DFT results

C3Ta4V2 (space group #156), neutral Vac_Ta (site 2 of 4), 36-atom host supercell by DFT-HSE06 → density of states N(E) averaged over approximately EF ± 0.4 eV 0.307 states/eV per atom
MoN6TaW4 (space group #187) by DFT-HSE06 → density of states N(E) averaged over approximately EF ± 0.4 eV 0.398 states/eV per atom
Cu3In4Ni5 (space group #156), Pd_Cu (next to 5 In and 9 Ni), 1-in-9 replacement by DFT-r2SCAN → density of states N(E) averaged over approximately EF ± 0.4 eV 0.546 states/eV per atom
Cu3O4Ti (space group #8) by WC → density of states N(E) averaged over approximately EF ± 0.4 eV 0.508 states/eV per atom
C14 TaCo2 (space group P63/mmc), Sc substituting for Ta, 1 in 12 by DFT-HSE06 → density of states N(E) averaged over approximately EF ± 0.4 eV 0.442 states/eV per atom, spin polarisation in the vicinity of the Fermi level 21.08 %, net spin magnetization integrated over the cell 49.73 μ_B, largest local magnetic moment (spin contribution) 2.176 μ_B
A15 W, Pb_W (12-fold site), 1-in-32 replacement by DFT-PBEsol → density of states N(E) averaged over approximately EF ± 0.4 eV 0.565 states/eV per atom
ZrRh5Si (space group P4/mmm), Fe substituting for Rh (11-fold site), 1 in 20 by DFT-HSE06 → density of states N(E) averaged over approximately EF ± 0.4 eV 0.506 states/eV per atom, spin polarisation in the vicinity of the Fermi level -0.49 %, net spin magnetization integrated over the cell 3.287 μ_B, largest local magnetic moment (spin contribution) 3.542 μ_B
LaCuAu2 (space group Cmcm) by DFT-PBEsol → density of states N(E) averaged over approximately EF ± 0.4 eV 0.462 states/eV per atom, modulus of rigidity (Hill average) 23.64 GPa, VRH-averaged elastic modulus E 65.19 GPa, ω_max(Γ) of the simulation cell 163.9 1/cm, ΔE_mix vs. P63/mmc LaAu3 and P63/mmc LaCu3 -27.33 meV/atom, Poisson's ratio (Hill) 0.379
La2Pd4Zn3In (space group P-4m2), neutral La-on-Pd antisite (site 2 of 3), 30-atom cell by r2SCAN+SOC → density of states N(E) averaged over approximately EF ± 0.4 eV 0.617 states/eV per atom
Bi4SSe (space group #164), Te_Se, 1-in-6 replacement by DFT-PBEsol → density of states N(E) averaged over approximately EF ± 0.4 eV 0.460 states/eV per atom
Bi2In2Te5 (space group #164), Pb_In, 1-in-8 replacement by OFR2 (remark: doubtful) → density of states N(E) averaged over approximately EF ± 0.4 eV 0.351 states/eV per atom
Ge2RhRuSr2 (space group #115), neutral V_Ru, 24-atom host supercell by DFT (LDA) → density of states N(E) averaged over approximately EF ± 0.4 eV 0.595 states/eV per atom
Ba4O3 (space group R-3m) by DFT-r2SCAN → density of states N(E) averaged over approximately EF ± 0.4 eV 0.388 states/eV per atom
PdPt2Y (space group #123) by SOGGA → density of states N(E) averaged over approximately EF ± 0.4 eV 0.698 states/eV per atom
YZr4O9 (space group P1) by r2SCAN+D3(BJ)-ATM → density of states N(E) averaged over approximately EF ± 0.4 eV 0.298 states/eV per atom
CTi2 (space group #227), Ba_Ti, 3.12% Ba doping by DFT-PBEsol → density of states N(E) averaged over approximately EF ± 0.4 eV 0.564 states/eV per atom
GaRu2W (space group #123), Al_Ga, 1-in-8 replacement by DFT-r2SCAN → density of states N(E) averaged over approximately EF ± 0.4 eV 0.569 states/eV per atom
C6Mo3Si2Ti (space group #156), Nb_Ti, 1-in-4 replacement by v2-sregTM → density of states N(E) averaged over approximately EF ± 0.4 eV 0.450 states/eV per atom
Bi2NTi6 (space group #164), neutral Bi_i, 27-atom host supercell by HSE12 → density of states N(E) averaged over approximately EF ± 0.4 eV 0.481 states/eV per atom
AgMo4Pt3 (space group #35), neutral V_Ag, 32-atom host supercell by DFT-HSE06 → density of states N(E) averaged over approximately EF ± 0.4 eV 0.515 states/eV per atom
As4Co2Pd2Ti3 (space group #6), Pt_Pd (10-fold site), 1-in-6 replacement by DFT (LDA) → density of states N(E) averaged over approximately EF ± 0.4 eV 0.687 states/eV per atom
Ni4UZn (space group #216), Al_Ni, 1-in-16 replacement by DFT (LDA) → density of states N(E) averaged over approximately EF ± 0.4 eV 1.379 states/eV per atom
hexagonal B2Hf by vdW-DF3-opt1 → density of states N(E) averaged over approximately EF ± 0.4 eV 0.099 states/eV per atom
RhSi2Y2 (space group #12), Pt_Rh, 1-in-6 replacement by DFT-PBEsol → density of states N(E) averaged over approximately EF ± 0.4 eV 0.636 states/eV per atom
C7Hf5Ti2 (space group #12) by r2SCAN+SOC → density of states N(E) averaged over approximately EF ± 0.4 eV 0.130 states/eV per atom
Ta4WMo5 (space group P4/mmm), neutral Mo vacancy (site 1 of 3), 40-atom cell by SG4 → density of states N(E) averaged over approximately EF ± 0.4 eV 0.669 states/eV per atom
C15 TiCo2 (space group Fd-3m) by DFT-r2SCAN → density of states N(E) averaged over approximately EF ± 0.4 eV 1.322 states/eV per atom
Bi2CuPd9 (space group #123), Co_Pd (site 4 of 4), 1-in-18 replacement by DFT-r2SCAN → density of states N(E) averaged over approximately EF ± 0.4 eV 0.492 states/eV per atom, spin polarisation in the vicinity of the Fermi level -14.18 %, net spin magnetization integrated over the cell 2.902 μ_B, largest local magnetic moment (spin contribution) 2.263 μ_B
Sb2Sc3Zr (space group #115), neutral Zr_Sc (5-fold site), 24-atom host supercell by DFT-r2SCAN → density of states N(E) averaged over approximately EF ± 0.4 eV 0.786 states/eV per atom
MgLaPtGe2 (space group I-4m2) by DFT-PBEsol → density of states N(E) averaged over approximately EF ± 0.4 eV 0.255 states/eV per atom
AuGaSrZn2 (space group #107), neutral Ga_i, 25-atom host supercell by DFT-HSE06 → density of states N(E) averaged over approximately EF ± 0.4 eV 0.310 states/eV per atom
Mg4Sr5Zn (space group #123), Al_Zn, 1-in-4 replacement by DFT-PBEsol → density of states N(E) averaged over approximately EF ± 0.4 eV 0.835 states/eV per atom